Calculated properties

MnNiAlSn (F-43m); DFT (PBE); total magnetic moment per atom 0.90 μ_B/atom
Fe3Co2 (I4/mmm); DFT (PBEsol); cell volume per atom 11.0 Å3/atom
Ge3Si3N8 (R3); vdW-DF2; calculated bandgap 3.12 eV
Ru2AsS (Pmm2); DFT (r2SCAN); formation energy -0.03 eV atom⁻¹
EuMnGaAl2 (Pnma); PBE+U; unit-cell parameter a 8.407 Å; b 4.185 Å; unit-cell parameter c 11.25 Å
K3TaO8 (I-42m), (001) in-plane biaxial strain of -1.5%; DFT (r2SCAN); lowest zone-center optical phonon frequency (negative if imaginary) 43.09 cm^-1; mean high-frequency relative permittivity 2.625; static refractive index n(0) averaged over directions 1.620; Δn (n_e − n_o) 0.021
GeSiO4 (Pmn21); DFT-LDA; calculated bandgap 3.19 eV
wurtzite LiCl; DFT (PBE); formation energy -1.87 eV atom⁻¹; vs experiment: LiCl (cubic, Fm-3m): formation enthalpy -408.8 kJ/mol (298 K)
TaNbP2 (Pc), (001) in-plane biaxial strain of -1%; DFT (PBEsol); unit-cell parameter a 4.641 Å; b 4.641 Å; unit-cell parameter c 6.152 Å; density 9.088 g/cm3; avg. NN distance r_NN 2.506 Å; distance from tantalum to the closest atom in its first coordination shell 2.505 Å
HfGeO4 (R-3m); DFT (PBEsol) (remark: doubtful); unit-cell parameter a 3.400 Å; unit-cell parameter c 17.79 Å
W6MoN7 (Cm); DFT (PBE); density of states within about 0.4 eV of the Fermi energy 0.529 states/eV per atom
NbTaCSi (P4/mmm); MS2; density of states within about 0.2 eV of the Fermi energy 0.503 states/eV per atom; mean carrier speed at the Fermi energy 6.110 10⁵ m/s
Al4PAsSb2 (I-4); DFT-LDA; elastic stiffness coefficient c13 51.85 GPa; elastic stiffness coefficient c33 99.38 GPa; elastic stiffness coefficient c44 47.05 GPa; Poisson's ratio (Hill) 0.274; hardness (Vickers, empirical estimate) 5.445 GPa; longitudinal sound velocity v_l (polycrystalline) 5.496 km s⁻¹
Na4BaN2 (I41/amd), P = 2 GPa; PW91; calculated bandgap 0.00 eV
TiInO3 (R3c); PET-OMat-S (machine-learned potential); cell volume per atom 12.0 Å3/atom
LiInO2 (R-3m), uniaxially strained by +1.5% along [0001], zero transverse strain; PET-OMAD-S (machine-learned potential) (remark: without LO-TO splitting); top zone-centre optical mode 470 cm^-1